First-principles data

DFT-PBEsol predicts that PdAu₂Zn₆ (C2/m) (remark: without LO-TO splitting) has a highest-frequency Γ mode without LO–TO splitting of 193 cm-1.

PET-OMat-S (machine-learned potential) gives ordered Cd₀.₈Zn₀.₂S₀.₈Te₀.₂ (I4̄m2) (remark: without LO-TO splitting) a highest-frequency Γ mode without LO–TO splitting of 274 cm-1.

MACE-MPA-0 (machine-learned potential) predicts that In₂CrTeO₈ (Cmmm) (remark: without LO-TO splitting) has a highest-frequency Γ mode without LO–TO splitting of 702 cm-1.

PET-OMat-S (machine-learned potential) predicts that Mg2FeGa3 (Cmcm) (remark: without LO-TO splitting) has a highest-frequency Γ mode without LO–TO splitting of 298 cm-1.

DFT-PBEsol predicts that FeIn2Se4 (I-42m) (remark: without LO-TO splitting) has a highest-frequency Γ mode without LO–TO splitting of 244 cm-1.

DFT-PBEsol gives Ag₂SnSe₂Te (Cmc2₁) (remark: without LO-TO splitting) a highest-frequency Γ mode without LO–TO splitting of 233 cm-1.

DFT-PBEsol predicts that CaMgSb (I4/mmm) (remark: without LO-TO splitting) has a highest-frequency Γ mode without LO–TO splitting of 245 cm-1.

PET-OMat-S (machine-learned potential) gives Zr₂Ti₃Ni₂ (C2/m) (remark: without LO-TO splitting) a highest-frequency Γ mode without LO–TO splitting of 275 cm-1.

DFT-PBEsol gives CaGa₂SiN₄ (I4̄2m) (remark: without LO-TO splitting) a highest-frequency Γ mode without LO–TO splitting of 819 cm-1.

PET-OMat-S (machine-learned potential) gives MnCoNi₂ (I4/mmm) (remark: without LO-TO splitting) a highest-frequency Γ mode without LO–TO splitting of 271 cm-1.

DFT-PBEsol predicts that Ag₄CuIn (P4/mmm) (remark: without LO-TO splitting) has a highest-frequency Γ mode without LO–TO splitting of 192 cm-1.

DFT (LDA) gives Y₂S₂Se (Immm) (remark: without LO-TO splitting) a highest-frequency Γ mode without LO–TO splitting of 317 cm-1.